Calculated properties

single Sr atom on free-standing graphene with a divacancy co-doped by N and O alternating over its 4 rim sites, at the site where it adsorbs; r²SCAN+rVV10 (remark: this method missed its lab check); distance from the sheet's mid-plane 1.46 Å
one C atom on free-standing graphene with a divacancy whose 4 rim atoms are replaced by N and O in turn, at the top of the permeation barrier; r²SCAN+rVV10 (remark: changing places with one of the sheet's atoms may be far easier); distance from the sheet's mid-plane 0.00 Å; Bader charge of C 0.99 e; magnetic moment in the PAW sphere of C 0.00 μB; shortest distance from the guest C to the sheet's N 1.32 Å; shortest distance from the guest C to the sheet's O 1.49 Å; largest displacement of an atom of the sheet 0.14 Å
one S atom on free-standing graphene with a 21.8° tilt boundary of pentagons and heptagons, at the top of the permeation barrier; r²SCAN+rVV10 (remark: bonds of the sheet break open); distance from the sheet's mid-plane 0.30 Å; Bader charge of S 0.67 e; magnetic moment in the PAW sphere of S 0.00 μB; shortest distance from the guest S to the sheet's C 1.76 Å; largest displacement of an atom of the sheet 1.44 Å; deformation energy of the sheet 11.65 eV
one Br atom on freestanding graphene with a di-vacancy, at the point of landing; r²SCAN+rVV10; distance from the sheet's mid-plane 2.29 Å; Bader charge of Br -0.20 e; magnetic moment in the PAW sphere of Br 0.00 μB; shortest distance from the guest Br to the sheet's C 2.12 Å; largest displacement of an atom of the sheet 0.33 Å
one Cs atom on free-standing monolayer 1H-WSe2 with two neighbouring empty Se columns, at the transition state for passing through; r²SCAN+rVV10; distance from the sheet's mid-plane 1.00 Å; Bader charge of Cs 0.66 e; Hirshfeld moment of Cs 0.01 μB; net spin moment 1 μB; shortest Cs-W distance 2.95 Å; shortest Cs-Se distance 3.11 Å